Calculated properties

Crystal  Space group  System  Method  Remark  Result
amorphous InGaZnO4 of low density (5.53 g/cm³)  -  Ga atom (bonded to 4 O; 3.16 Å from the defect) at an O vacancy holding one H (charge +1; as H on metal; the missing O was bonded to 2 In, 1 Ga and 1 Zn; nearest metals Ga at 1.7 Å, Zn at 2.0 Å, In at 2.6 Å, In at 2.9 Å and Ga at 3.2 Å)  DFT-r2SCAN  such values missed their lab check; a learned potential made the glass  ⁷¹Ga QCC (C_Q) -27.6 MHz; asymmetry parameter of the nuclear quadrupole interaction 0.74
amorphous MoO₃ with 4.1 × 10¹⁴ OH/cm² (model of Mo native oxide)  -  reaction H2 → H* + H*, 1.46 nm² surface unit cell, gas-phase pressure of 10 Pa  transition-state theory on r2SCAN+rVV10  this method missed its lab check on barriers; one patch of a glass that a learned potential made; with estimated vibrations  log10 of the pre-exponential factor for the reaction from the adsorbed state in s⁻¹ at 250 °C 11.0; log10 of the surface reaction rate constant relative to the adsorbed state, k in s⁻¹, T = 250 °C -4.8
free-standing (112) slab of tetragonal (P42/nmc) ZrO₂ with 3 cation layers  -  symmetry-restricted bare slab, Miller indices for a 3.6 × 3.6 × 5.2 Å cell  r2SCAN+rVV10  not checked against measurements; keeps its phase only while its symmetry is held; the k-mesh can miss a band edge  mean IE of the two faces 5.93 eV; electron affinity χ (two-surface average) 2.16 eV; theoretical E_gap (counting any surface states) 3.77 eV
gaseous AsF2Br⁺  -  doublet, cation of: bromodifluoroarsine  ωB97X-D3(BJ)  -  Hirshfeld atomic charge of As 0.80 e; Hirshfeld net atomic charge on each fluorine -0.06 e; Hirshfeld atomic charge of Br 0.32 e; integrated spin density on the As atom (Hirshfeld partitioning) 0.46; Hirshfeld spin population per F atom 0.09; integrated spin density on the Br atom (Hirshfeld partitioning) 0.35
gaseous ReBr5  -  name: rhenium pentabromide  B2GP-PLYP-D3(BJ)//ωB97X-D3(BJ)  the singlet is spin-contaminated, so the true gap is probably about twice this  E_el(S = 0) − E_el(S = 1) 0.26 eV
O-covered Ir(111) (1.0 O atoms per nm² on the terrace)  -  etch step *Ir + *O → IrO(g) (the Ir is an adatom, and takes O from the terrace), surface unit cell of 1.02 nm²  r2SCAN+rVV10  -  r(Ir-O) at the TS, bond formed 2.41 angstrom; Ir–O distance at the saddle point, shorter of two bonds broken by the reaction 2.03 angstrom; r‡(Ir-O), longer of two cleaved bonds 2.59 angstrom; lower bound on ν‡, the imaginary frequency at the saddle point 217 cm-1
NH₃* → NH₂* + H* on Mo(110) precovered with 6.2 Br/nm²  -  1.12 nm² surface supercell  r2SCAN+rVV10//rev-vdW-DF2  the same calculation in rev-vdW-DF2 missed its lab check on clean surfaces' barriers; any barrier to entering the layer is left out  saddle-point energy with respect to the gaseous reactant -0.16 eV
Q³ α-cristobalite SiO₂(101) surface (4.9 SiOH nm⁻²)  -  band of the O-H stretch of weakly hydrogen-bonded OH bonded to Si (2 modes per cell) at the reacting site before the step O-H* + HfCl4 → O-HfCl3* + HCl, 1.6 nm² supercell  DFT-PBEsol  not checked against measurements; rough, from few k-points  integrated IR absorption intensity per cell, summed over both in-plane polarisations 1100 km/mol
SF₆ adsorption complex on clean Ti(0001)  -  intact molecule, surface coverage 0.84 nm^-2  r2SCAN+rVV10  the slab's magnetism is unchecked; the slab's magnetism is probably much exaggerated; at best metastable, as a reacted form is lower in r2SCAN+rVV10; some Bader basins are ill defined  adsorbate net charge from Bader analysis -0.10 e
the reaction Cu(hfac)* → Cu(CF3C(O)CC(CF3)O)* + H* on Cu(111)  -  hfac: hexafluoroacetylacetonate  harmonic transition-state theory on RPBE//rev-vdW-DF2  -  log10 k_fwd (s⁻¹) at 200 °C -19.8; log10 k_fwd (s⁻¹) at 300 °C -14.0; log10 k_fwd (s⁻¹) at 400 °C -9.9; lg(k_rev/s⁻¹) at 300 °C, site-normalised, unit coverages -0.9
perovskite SrTiO3 with 1 Ba for Sr in 4 formula units  -  (110) film at 0% biaxial strain, space group Pm  DFT (LDA)  not checked against measurements; for one orientation of the dopants; its symmetry isn't settled  deformation energy vs. the unstressed lattice 0.0 meV per formula unit; average in-plane normal stress (positive in tension) 0.1 GPa
Si₂N₂O  Cmc2₁  O–vacancy defect pair (ON–VN), lowest-energy configuration for each charge state  DFT-r2SCAN  not checked against measurements  minimum principal component of the elastic dipole tensor for q = 0 (positive = expansive) -20.5 eV; median of the three elastic dipole tensor eigenvalues for the defect with charge 0 (positive when the crystal tends to expand) 0.4 eV; P_1 in the 0 charge state (elastic dipole principal values ordered P_1 ≥ P_2 ≥ P_3, positive for dilatation of the crystal) 12.5 eV